DFT results

We ran SCAN on tetragonal Ga2SbTe4 (space group I4/m) (remark: doubtful: it includes the strain energy of another functional's geometry) and found that its E_f is -0.12 eV per atom.

When monoclinic SrAl2O4 (strontium aluminate) (space group P2_1/m) is calculated with r2SCAN, the average nearest-neighbor distance around Sr (CN = 7) is 2.539 Å.

When BaPtAu4 (space group Cmmm) is calculated with HISS, the V/N is 21.5 Å^3/atom.

When monoclinic ordered PbSi0.5Ge1.5 (space group Cm) is calculated with PET-OMAD-S (machine-learned potential) (remark: metallic, and in good metals electrons carry most of the heat; the lattice part leaves out scattering by electrons, so may be too high), the minimum optical phonon frequency ω_min at the Γ point (imaginary modes negative) is 36.53 cm-1, the mean κ_lat (T = 300 K) is 6.362 W m⁻¹ K⁻¹ and the average lattice thermal conductivity of the isotopically pure crystal at room temperature is 6.449 W m⁻¹ K⁻¹.

When trigonal Pt2Al3 (space group P-3m1) is calculated with HSE06 (remark: without LO-TO splitting), the highest optical phonon frequency at Γ is 360 cm-1.

When rhombohedral CsInBr2 (space group R-3m) (+2.25% biaxial (0001) strain at constant perpendicular cell length) is calculated with BLYP, the energy difference ΔE with respect to the unstrained lattice is 3.465 meV atom⁻¹ and the mean in-plane normal stress in the tension-positive convention is 0.497 GPa.

When orthorhombic ZnCdSSe (space group Pmc2_1) is calculated with r2SCAN, the minimum optical phonon frequency ω_min at the Γ point (imaginary modes negative) is 44.84 cm-1, the average high-frequency dielectric constant is 5.879 and the polarization-averaged long-wavelength refractive index is 2.425.

When orthorhombic MoRu3RhAl3 (space group Amm2) is calculated with MACE-MPA-0 (machine-learned potential), the bulk modulus B is 235 GPa.

We ran RPA@r2SCAN on hexagonal TiC (titanium carbide) (space group P-6m2) and found that its E_f is -0.20 eV per atom. Experiment gives TiC (NaCl type, Fm-3m) a formation enthalpy of -185 kJ/mol (298 K).

When CaPtAs2O8 (space group C2/m) is calculated with HSE06, the calculated band gap Eg is 3.29 eV.

When Ti4MoPd3 (space group P4/mmm) is calculated with WC, the DOS near EF (about ±0.2 eV) is 1.198 states/eV per atom.

We ran TM on tetragonal MgNbRh2 (space group P4/mmm) and found that its V/N is 15.3 Å^3/atom.

When monoclinic K4HClBr2 (space group P2/m) (+2.25% biaxial strain parallel to (001)) is calculated with r2SCAN, the calculated band gap Eg is 4.23 eV.

We ran PBEsol on tetragonal Sc2GaAl2N5 (space group I-4m2) and found that its orientationally averaged effective hole mass (harmonic average) is 1.294 m_0, its VRH shear modulus G is 61.71 GPa, its E_VRH is 165.3 GPa, its stiffness matrix element C11 is 307.4 GPa and its stiffness matrix element C12 is 63.98 GPa.

We ran r2SCAN on rhombohedral Ca2InIO6 (space group R3) and found that its minimum optical phonon frequency ω_min at the Γ point (imaginary modes negative) is 86.76 cm-1.

When orthorhombic NbVRh2Pt2Zn2 (space group C222) is calculated with AM05, the total magnetic moment per atom is 0.05 μB/atom.